| Crystal | Symmetry | Theory | Result | lab value |
|---|---|---|---|---|
| Y2O2S | P63/mmc | r2SCAN | density ρ 4.864 g/cm³; average distance from each atom to its closest neighbor 2.384 Å; unit-cell parameter a 3.780 Å; unit-cell parameter c 13.35 Å; ⟨d⟩ from the Y site to its 4 NNs 2.268 Å | Y2O2S (hexagonal, P-3m1): density = 4.9 g/cm³ |
| orthorhombic La4Zn4As3P | Imm2, orthorhombic | r2SCAN | density ρ 6.709 g/cm³; average distance from each atom to its closest neighbor 2.668 Å; unit-cell parameter a 4.180 Å; lattice parameter b 17.57 Å; unit-cell parameter c 7.234 Å; average distance between As and its 3 nearest neighbours 2.426 Å | - |
| CdPbF6 | R-3 | r2SCAN | density ρ 5.767 g/cm³; average distance from each atom to its closest neighbor 2.095 Å; shortest bond length from F to its first coordination sphere 2.077 Å; longest F–neighbour distance in the first coordination sphere 2.222 Å | - |
| monoclinic InGaAl2Sb4 | C2/m, monoclinic | PBEsol | density ρ 6.220 g/cm³; average distance from each atom to its closest neighbor 2.861 Å; unit-cell parameter a 13.90 Å; lattice parameter b 4.053 Å; unit-cell parameter c 6.965 Å; conventional unit cell angle β 99.27 ° | - |